{"compound": "Y2SnC", "space_group": "P63/mmc", "method": "PET-OMat-S (machine-learned potential)", "volume [Å³ per atom]": 22.6}
{"compound": "Fe17NiGa6", "space_group": "C2", "method": "rMS-RPBEl", "density of states within about 0.4 eV of the Fermi level [states/eV per atom]": 0.621, "spin polarisation near the Fermi level [%]": -38.16, "largest spin moment on one atom [μB]": 2.485}
{"compound": "Hf2Ti2BiSb", "space_group": "I4mm", "system": "Ga substituting for Sb, 1 in 5", "method": "PET-OMat-S (machine-learned potential)", "substitution energy [eV]": -0.02}
{"compound": "MgV4S8", "space_group": "F-43m", "method": "PBEsol+SOC", "net magnetic moment [μB per atom]": 0.45}
{"compound": "LaCuAlSi2(100) surface", "space_group": "I-4m2", "system": "8.1 Å thick film", "method": "DFT (LDA)", "remark": "doubtful: it includes the strain energy of another functional's geometry", "surface energy [J/m²]": 1.29}
{"compound": "Ti2Al(001) surface", "space_group": "Pnma", "system": "12.6 Å thick film", "method": "hybrid DFT (HSE06)", "remark": "doubtful: it includes the strain energy of another functional's geometry", "surface energy [J/m²]": 2.06}
{"compound": "LaLuNb2O8", "space_group": "P2", "system": "neutral lithium interstitial (Li_i), calculated in a cell of 24 atoms", "method": "r2SCAN+D3(BJ)-ATM", "calculated widest gap near the Fermi level [eV]": 3.753, "calculated gap between filled and empty levels [eV]": 0.000}
{"compound": "La3NiSn", "space_group": "P63/mmc", "method": "r2SCAN+rVV10", "volume [Å³ per atom]": 28.0}
{"compound": "La2ScAlO6", "space_group": "R-3", "method": "rSCAN", "remark": "doubtful: it includes the strain energy of another functional's geometry", "energy of mixing from LaAlO3 and LaScO3 in the R-3c structure [meV/atom]": 7.864}
{"compound": "MgYPd(10-10) surface", "space_group": "P-62m", "system": "12.8 Å thick film", "method": "DFT (r2SCAN)", "surface energy [J/m²]": 1.22}
{"compound": "Zr5SnGe2", "space_group": "Fmmm", "system": "Sb substituting for Ge, 1 in 8", "method": "r2SCAN+SOC", "density of states within about 0.4 eV of the Fermi level [states/eV per atom]": 0.879}
{"compound": "Sc2SbBi", "space_group": "Pbcm", "system": "(100) surface, 8.3 Å film", "method": "rev-vdW-DF2", "density of states within about 0.2 eV of the Fermi level [states/eV per atom]": 0.242}
{"compound": "W3MoGe2Si6", "space_group": "C2/m", "system": "gallium substitutional on silicon (Ga_Si) (next to 3 Mo, 5 Si and 2 W), 1-in-18 replacement", "method": "DFT (r2SCAN)", "lattice constant a [Å]": 8.565, "lattice constant b [Å]": 3.236, "lattice constant c [Å]": 12.56, "mean distance from the doped site to its 10 nearest neighbours [Å]": 2.653, "change in volume per atom [%]": 0.466}
{"compound": "LiAgCl2", "space_group": "I-42d", "system": "neutral Li-on-Ag antisite, 32-atom cell, from the pure elements", "method": "vdW-DF-cx", "remark": "doubtful: it includes the strain energy of another functional's geometry", "formation energy [eV]": -3.03}
{"compound": "Pt7Ni4(100) surface", "space_group": "P-1", "system": "4.5 Å thick film", "method": "PBEsol+SOC", "surface energy [J/m²]": 2.33}
{"compound": "Np2Rh2In(100) surface", "space_group": "P4/mbm", "system": "7.5 Å thick film", "method": "DFT-PBEsol", "net magnetic moment [μB per atom]": 1.41}